Computed values

r²SCAN+rVV10 gives the band of the antisymmetric Si-N stretch of NH bonded to two Si (one mode per cell) at the reacting site after the step N-H* + MoF6 → N-MoF5* + HF on β-Si<sub>3</sub>N<sub>4</sub>(0001) with surface densities of 6.0 nm⁻² for NH<sub>2</sub> and 6.0 nm⁻² for NH (1.5 nm² cell) (remark: not checked against measurements; other bonds also changed, which the equation doesn't show; the product may have lower forms; less sure, as it couples to atoms that were held) an I<sub>IR</sub> per cell (E ⊥ surface) of 3.9 km/mol.
r²SCAN+rVV10 predicts that the band of the rock of CH3 bonded to Si (mixed with the antisymmetric Si-C stretch of CH3 bonded to Si; the lower in wavenumber of 2 such; one mode per cell) at the reacting site after the step O-H* + SiMe3(OEt) → O-SiMe2(OEt)* + CH4 on amorphous SiO<sub>2</sub> slab bearing 4.1 OH per square nanometer of surface (1.5 nm² cell) (remark: not checked against measurements; one small patch, and a learned potential made the glass; the product may have lower forms) has an I<sub>IR</sub> per cell (E ⊥ surface) of 0.9 km/mol.
rev-vdW-DF2 predicts that the band of the bend of SiH bonded to Ge and two Si (2 modes per cell) beside the reacting site before the step SiH3CH3(g) → SiH2CH3* + H* (at two bonded surface atoms (bare Ge and bare Ge)) on otherwise hydrogen-covered silicon (110) face (1.3 nm² cell) (remark: not checked against measurements) has an I<sub>IR</sub> per cell (E ⊥ surface) of 1.3 km/mol.
r²SCAN+rVV10 predicts that the band of the C-H stretch of CH3 bonded to N (the higher in wavenumber of 2 such; 2 modes per cell) at the reacting site after the step SiMe3(NMe2) → SiMe3* + NMe2* on uncovered (110) face of molybdenum (1.1 nm² cell) (remark: not checked against measurements; the product may have lower forms) has an I<sub>IR</sub> per cell (E ⊥ surface) of 53 km/mol.
DFT-PBEsol predicts that the band of the C-H stretch of CH3 bonded to C (mixed with the C-H stretch of CH2 bonded to C and Ga; one mode per cell) at the reacting site after the step O-H* + GaEt3 → O-GaEt2* + C2H6 on HfO<sub>2</sub>(-111) (monoclinic, hydroxylated, terminal OH 2.3/nm², bridging OH 2.3/nm²) (1.3 nm² cell) (remark: not checked against measurements; the product may have lower forms) has an I<sub>IR</sub> per cell (E ⊥ surface) of 22 km/mol.
rev-vdW-DF2 predicts that the band of the antisymmetric deformation of CH3 bonded to N (mixed with the antisymmetric deformation of CH3 bonded to C; scissor of CH2 bonded to C and N; 6 modes per cell) at the reacting site after the step O-H* + Hf(NEtMe)4 → O-Hf(NEtMe)3* + HNEtMe on Ge(100)-(2×1), with one OH and one H on each dimer, and every OH on the same side of the row (1.3 nm² cell) (remark: not checked against measurements; the product may have lower forms) has an I<sub>IR</sub> per cell (E ⊥ surface) of 9.5 km/mol.
DFT-PBEsol gives the band of the antisymmetric C-H stretch of CH3 bonded to Si (the higher in wavenumber of 2 such; 2 modes per cell) at the reacting site after the step SiMe3(NMe2) → SiMe3* + NMe2* on uncovered (111) face of aluminum (1.1 nm² cell) (remark: not checked against measurements; the product may have lower forms) an I<sub>IR</sub> per cell (E ⊥ surface) of 0.4 km/mol.
r²SCAN+rVV10 gives the band of the rock of CH3 bonded to three Ru (the higher in wavenumber of 2 such; one mode per cell) at the reacting site after the step OMe* → O* + CH3* (earlier: OMe is adsorbed alone) on uncovered (0001) face of ruthenium (1.0 nm² cell) (remark: not checked against measurements; the product may have lower forms) an I<sub>IR</sub> per cell (E ⊥ surface) of 0.0 km/mol.
DFT-PBEsol gives the band of the O-H stretch of OH bonded to two Zr (one mode per cell) at the reacting site after the step O-H* + HfCl4 → O-HfCl3* + HCl on hydroxylated m-ZrO<sub>2</sub>(-111) surface at a bridging OH coverage of 4.5 nm⁻² (1.3 nm² cell) (remark: not checked against measurements; the product may have lower forms; rough, from few k-points) an infrared band strength per cell, summed over the two in-plane axes of 170 km/mol.
rev-vdW-DF2 gives the band of the Al-O stretch of OH bonded to two Al and Hf (one mode per cell) at the reacting site before the step O-HfCl3* + H2O → O-HfCl2(OH)* + HCl (earlier: HfCl4 binds at O-H and loses Cl as HCl) on hydroxylated (0001) surface of α-Al<sub>2</sub>O<sub>3</sub> at a bridging OH coverage of 15.3 nm⁻² (1.4 nm² cell) (remark: not checked against measurements; less sure, as it couples to atoms that were held) an I<sub>IR</sub> per cell (E ⊥ surface) of 10 km/mol.